DFT results

Within r²SCAN+rVV10, CdGa₄MnSe₈ in P-4 is found to have a formation energy from the elements of -0.75 eV per atom.

cubic intermetallic Ca$_{3}$Rh$_{4}$Ga$_{4}$ in I$\bar{4}$3m, cubic was studied in DFT (r2SCAN), where its formation energy from the elements equals -0.74 eV per atom.